{"formula": "LiFe6SnGe3", "sg": "R3m", "case": "-2.4% biaxial strain in the (0001) plane", "xc": "PBEsol", "remark": "doubtful", "net magnetization [μ_B/atom]": 0.86}
{"formula": "CoCu", "sg": "C2/m", "xc": "LAK", "net magnetization [μ_B/atom]": 0.89}
{"formula": "Mn4Ir3RhSi4", "sg": "Pm", "xc": "PBEsol", "net magnetization [μ_B/atom]": 1.17}
{"formula": "Ti3Mn3Sn2", "sg": "P-6m2", "case": "under uniaxial strain of +1% in the [0001] direction", "xc": "PBE", "remark": "doubtful", "net magnetization [μ_B/atom]": 0.69}